Calculated properties

MoNbS3Se in P3m1 (-0.75% uniaxial strain along [11-20]) was studied in r²SCAN+D3(BJ), where its mean strain normal to the load axis equals 0.148 %. Within LDA, NaBaTi2O6 in P4/mmm is found to have an E_f of -3.1 eV/atom. AuNb2V in P4/mmm was studied in HSE06, where its N(E) within ~0.2 eV of EF equals 0.697 states/eV per atom and its mean Fermi speed equals 4.636 10⁵ m/s. Within MACE-MPA-0+D3(BJ) (machine-learned potential), chalcopyrite copper aluminium ditelluride (+3% biaxial strain in the (100) plane) (remark: without LO-TO splitting) is found to have a maximum zone-center phonon frequency (no LO-TO splitting) of 304 cm-1.